Crystal	Symmetry	System	Method	Remark	Result
CoRu$_{3}$Sc$_{2}$	R$\bar{3}$m	-	r2SCAN meta-GGA	-	cell length a 5.128 Å; unit-cell edge length c 12.28 Å
In$_{2}$SbTi$_{5}$	I4/mmm	$\mathrm{Vac_{Sb}}^{0}$ center, 32-atom simulation cell, with respect to the elemental phases	r2SCAN+SOC	doubtful: it includes the strain energy of another functional's geometry	formation energy 5.2 eV
Cs2RbAlCl6	Fm-3m	point defect Ba_Rb, sublattice concentration 1/4	r2SCAN+D3(BJ)	-	substitutional energy 1.2 eV
HfS$_{2}$SnTe$_{2}$	P$\bar{3}$m1	$\mathrm{Vac_{S}}^{0}$ center, 24-atom simulation cell, with respect to the elemental phases	optB88-vdW	-	formation energy 1.4 eV
SrAg2GeSi	I4mm	(100) surface plane, d_slab = 6.6 Å	r2SCAN meta-GGA	-	average nearest-neighbor distance ⟨d$_{NN}$⟩ 2.626 Å; extent of the slab's atomic coordinates along the surface normal 4.800 Å; min. internuclear distance 2.333 Å
BaCuSn	C2/m	-	optPBE-vdW	-	mean atomic volume 30 Å3/atom
CoCu$_{2}$Ni$_{3}$	P3m1	(11$\bar{2}$0) surface plane, 7.4 Å thin film	BEEF-vdW	-	computed band-gap energy 0.0 eV
Sc$_{2}$Y$_{3}$	R$\bar{3}$m	(11$\bar{2}$0) surface plane, 5.1 Å thin film	rMS-RPBEl	-	WF 2.9 eV
AuCrPt$_{2}$	P4/mmm	-	PBEsol+DMFT	-	maximum dynamically screened moment of a d shell in the paramagnetic state 3.756 Bohr magnetons; largest instantaneous d-shell magnetic moment 3.946 Bohr magnetons
Al$_{4}$AsPSb$_{2}$	P3m1	$\mathrm{Ga_{Al}}$ center (next to 1 As and 3 Sb), substitution level 1/36	HSE06 hybrid DFT	-	computed widest gap in the density of states around E$_{F}$ 1.048 eV; computed occupied-unoccupied gap 1.048 eV
Cu$_{5}$Rh$_{2}$	P$\bar{1}$	$\mathrm{Au_{Cu}}$ center (next to 8 Cu and 4 Rh), substitution level 1/20	optPBE-vdW	-	DOS within ~0.4 eV of E$_{F}$ 0.969 states/eV per atom
Ag$_{3}$Ca$_{2}$Mg	P$\bar{3}$m1	$\mathrm{Ta_{Ca}}$ center (site 2 of 3), substitution level 1/12	MACE-MPA-0 (machine-learned potential)	-	substitutional energy 2.3 eV
Na3Ca3AlP4	P63mc	Sb substituting for P (4-fold site), 1 in 16	DFT (PBEsol)	-	substitutional energy 0.5 eV
In$_{2}$S	R$\bar{3}$m	$\mathrm{Tl_{In}}$ center (3-fold site), substitution level 1/16	PET-OMAD-S (machine-learned potential)	-	substitutional energy 0.1 eV
Sc2RuZn2	I4/mmm	(110) surface, 4.5 Å film	r2SCAN meta-GGA	-	WF 4.1 eV
GeMn$_{2}$	P6$_{3}$/mmc	(10$\bar{1}$0) surface plane, 7.1 Å thin film	DFT (PBEsol)	-	DOS within ~0.2 eV of E$_{F}$ 0.910 states/eV per atom; spin polarisation in the vicinity of the Fermi level -16.03 %; highest spin magnetic moment among all atomic sites 3.555 Bohr magnetons
CdMgSSe	Pm	$\mathrm{As_{S}}$ center (next to 3 Cd and 1 Mg), substitution level 1/8	DFT (PBEsol)	-	substitutional energy 2.7 eV
Ag$_{5}$BaMg$_{5}$Sr	Pmmm	-	r2SCAN meta-GGA	-	DOS within ~0.4 eV of E$_{F}$ 0.496 states/eV per atom; mixing energy relative to Sr$_{2}$Mg$_{5}$Ag$_{5}$ and Ba$_{2}$Mg$_{5}$Ag$_{5}$ in the Pmmm structure 0.451 meV atom⁻¹
SiSn$_{11}$	C2	-	DFT (PBEsol)	-	power reflection coefficient at 589 nm 68.31 %; index of refraction n for 589 nm light 4.003; optical extinction coefficient at a wavelength of 589 nm 5.050; index of refraction n for 193 nm light 0.465; optical extinction coefficient at a wavelength of 193 nm 2.119
BaNiO3	P6_3mc	(11-20) surface, d_slab = 5.6 Å	HSE12	-	ionization potential (IP) 6.3 eV
GeInS$_{3}$	C2/m	-	r2SCAN+D3(BJ)	-	computed band-gap energy 0.9 eV
RbZnP	P63/mmc	(11-20) surface, 4.1 Å film	HSE06 hybrid DFT	-	surface energy 0.4 J m⁻²
Sc5GeSe5	C2/m	(100) surface, 17.1 Å film	HSE03	doubtful: it includes the strain energy of another functional's geometry	surface energy 1.3 J m⁻²
Co3In7	Im-3m	neutral Co-on-In antisite (7-fold site), 40-atom cell, In-rich	DFT (PBEsol)	-	formation energy 1.2 eV